Simulation summary

Al at the Σ3 (111)[1-10] symmetric tilt grain boundary (coherent twin) in fcc Cu, 1.51 solute atoms per nm² / DFT (PBEsol) (remark: the same calculation in r2SCAN missed its lab check; the solute's site lies off the boundary plane) / lowest segregation energy E_seg,min with respect to the most stable solute site in bulk Cu (negative if bound) 0.00 eV